| Crystal | Symmetry | System | Functional | Ionization potential (IP) [eV] |
|---|---|---|---|---|
| rhombohedral CuGePS | R3m | (11-20) face, thickness t = 3.7 Å | HSE06 | 5.98 |
| InGaAl2O6 | C2/c | (001) surface, 5.2 Å film | HSE12s+SOC | 7.95 |
| tetragonal Ag2MgGeO4 | I-4 | (100) face, thickness t = 12.5 Å | LDA | 6.36 |
| BaAg2SiSe2Te2 | Fmm2 | (110) surface, 14.5 Å film | HSE06 | 5.55 |